Computed values

Compound & Case & Method & Remark & ΔE_seg from a substitutional site in bulk NiAl (negative = attractive) [eV] \\
\hline
Mn substituting for Al at the Σ7 (321)[-111] symmetric tilt grain boundary in CsCl-type NiAl & substituting on the most compressed Al site, one solute atom per 0.92 nm² & DFT-r2SCAN & not checked against measurements & 0.12 \\